Simulation summary

crystal & symmetry & system & functional & ΔE$_{f}$ [eV] \\
\hline
Zr4CuC2N & R-3m & neutral N vacancy, N-rich & r²SCAN & 3.24 \\
Cu$_{2}$CdSiSe$_{4}$ & Pmn2$_{1}$, #31 & neutral V$_{Cu}$, at the Cu-rich extreme & r²SCAN & 0.10 \\
LaNiB$_{3}$O$_{7}$ & Cmme, #67 & neutral V$_{O}$, at the O-rich extreme & r²SCAN & 6.22 \\
Zr$_{2}$InN MAX phase & - & neutral V$_{N}$, at the N-rich extreme & r²SCAN & 4.60 \\
Sr$_{2}$Rh$_{3}$Ga$_{9}$ & C2/c, #15 & neutral V$_{Ga}$, at the Ga-rich extreme & r²SCAN & 1.29 \\
Ba$_{3}$Ag$_{4}$Sn$_{4}$ & Immm, #71 & neutral V$_{Sn}$, at the Sn-rich extreme & r²SCAN & 1.56 \\
Hf₃PbN & Cmcm, No. 63 & neutral vacant N site, N-rich & r²SCAN & 4.54 \\
MnSiF$_{6}$ & R$\bar{3}$, #148 & neutral V$_{Si}$, at the Si-rich extreme & r²SCAN & 12.30 \\
BeGeN$_{2}$ & Pna2$_{1}$, #33 & neutral V$_{Be}$, at the Be-rich extreme & r²SCAN & 7.30 \\
cubic Laves phase ZrNi$_{2}$ & - & neutral V$_{Ni}$, at the Ni-rich extreme & r²SCAN & 2.57 \\
Hf$_{4}$TaC$_{5}$ & R$\bar{3}$m, #166 & neutral V$_{C}$, at the C-rich extreme & r²SCAN & 1.04 \\
Hg3ZnS4 & P-43m & neutral Zn vacancy, Zn-rich & r²SCAN+rVV10 & 3.60 \\